Calculated properties

DFT-PBEsol run on ScCr2AlS6 in R3, Cd substituting for Al, 1 in 4 finished: calculated largest spacing between adjacent energy levels near the Fermi level = 0.499 eV, calculated energy gap between occupied and unoccupied states = 0.000 eV
DFT-HSE06 run on Zn4SSe3 in I-42m, neutral Se-on-S antisite, 32-atom cell finished: calculated largest spacing between adjacent energy levels near the Fermi level = 2.616 eV, calculated energy gap between occupied and unoccupied states = 2.616 eV
DFT-r2SCAN run on tetragonal Hf2 Nb1 O8 Sc1 in I-4, No. 82, V_{Hf}[0] defect (4-fold site), cell size N_atoms = 24 finished: calculated largest spacing between adjacent energy levels near the Fermi level = 2.113 eV, calculated energy gap between occupied and unoccupied states = 0.839 eV
DFT-HSE06 run on monoclinic Al4 Mg1 O7 in C2/c, No. 15, Mg_{i}[0] defect, cell size N_atoms = 48 finished: calculated largest spacing between adjacent energy levels near the Fermi level = 4.048 eV, calculated energy gap between occupied and unoccupied states = 2.208 eV
DFT-HSE06 run on keatite (SiO2) in P43212, Cr substituting for Si (site 1 of 2), 1 in 12 finished: calculated largest spacing between adjacent energy levels near the Fermi level = 4.165 eV, calculated energy gap between occupied and unoccupied states = 4.165 eV, total magnetic moment per cell = 2 Bohr magnetons, largest single-site spin moment (m_max) = 1.603 Bohr magnetons; vs experiment: undoped SiO2 (amorphous, fused silica): band gap 9.0 eV (298 K)
DD-PBE0 run on elpasolite-type Rb2NaAlF6, vanadium substituting for Al, site fraction 1/4 (remark: doubtful) finished: calculated largest spacing between adjacent energy levels near the Fermi level = 8.066 eV
DFT-HSE06 run on orthorhombic Al1 Ga7 Sb8 in Amm2, No. 38 finished: calculated largest spacing between adjacent energy levels near the Fermi level = 0.769 eV, calculated energy gap between occupied and unoccupied states = 0.769 eV
DFT-PBEsol run on monoclinic S1 Se4 Te3 Zn8 in Pm, No. 6, V_{Zn}[0] defect (site 6 of 8), cell size N_atoms = 32 finished: calculated largest spacing between adjacent energy levels near the Fermi level = 1.059 eV, calculated energy gap between occupied and unoccupied states = 0.000 eV
DD-r2SCANH run on triclinic Br2 Se2 Zr1 in P-1, No. 2 finished: calculated largest spacing between adjacent energy levels near the Fermi level = 2.554 eV, calculated energy gap between occupied and unoccupied states = 2.554 eV
DFT-PBEsol run on rutile HfO2 in P42/mnm, neutral Hf vacancy, 24-atom cell (remark: doubtful: two programs disagree under PBEsol) finished: calculated largest spacing between adjacent energy levels near the Fermi level = 3.848 eV; vs experiment: undoped HfO2 (phase not stated): band gap 5.9 eV
DFT-HSE06 run on stannite MgCu2SnS4, Ag_{Cu} defect, 25% Ag-doped finished: calculated largest spacing between adjacent energy levels near the Fermi level = 1.545 eV, calculated energy gap between occupied and unoccupied states = 1.545 eV; vs experiment: undoped MgCu2SnS4 (I-42m): band gap 1.6 eV
DFT-HSE06 run on tetragonal Al1 In1 Te4 Zn1 in I-4, No. 82, Zr_{In} defect, site fraction 1/5 finished: calculated largest spacing between adjacent energy levels near the Fermi level = 1.132 eV, calculated energy gap between occupied and unoccupied states = 0.947 eV, total magnetic moment per cell = 1 Bohr magnetons, largest single-site spin moment (m_max) = 0.603 Bohr magnetons
AM05 run on monoclinic Br1 Cs1 F2 Sn1 in Cm, No. 8, V_{Sn}[0] defect, cell size N_atoms = 35 finished: calculated largest spacing between adjacent energy levels near the Fermi level = 2.507 eV, calculated energy gap between occupied and unoccupied states = 2.507 eV
MGGAC run on orthorhombic Al5 As5 Ga1 P1 in Pmm2, No. 25, V_{As}[0] defect (site 3 of 5), cell size N_atoms = 24 finished: calculated largest spacing between adjacent energy levels near the Fermi level = 1.083 eV, calculated energy gap between occupied and unoccupied states = 0.000 eV
r2SCAN+D3(BJ) run on Ti2SnO6 in P-31m, In substituting for Ti, 1 in 6 finished: calculated largest spacing between adjacent energy levels near the Fermi level = 2.434 eV, calculated energy gap between occupied and unoccupied states = 0.000 eV
DD-RSH-CAM run on orthorhombic caesium zirconate in Cmcm, No. 63 finished: calculated largest spacing between adjacent energy levels near the Fermi level = 7.162 eV, calculated energy gap between occupied and unoccupied states = 7.162 eV